Experimentally, O5Ta2 (phase not stated) has a thermal conductivity of 0.12 W/(m K) (cross-plane, 0.5-2.0 um sputtered film on silicon). According to r²SCAN, B-O$_5$Ta$_2$ (at 300 K) has a lattice thermal conductivity along the a axis of 7.0 W m⁻¹ K⁻¹, a κ$_L$,b of 9.8 W m⁻¹ K⁻¹ and a c-axis phonon thermal conductivity k$_{ph}$ of 11 W m⁻¹ K⁻¹.
According to r2SCAN+U, CrO$_6$PtSb [P4$_2$nm, tetragonal] (at 300 K) has a lattice thermal conductivity along the a axis of 31 W m⁻¹ K⁻¹, a κ$_L$,b of 31 W m⁻¹ K⁻¹ and a c-axis phonon thermal conductivity k$_{ph}$ of 43 W m⁻¹ K⁻¹.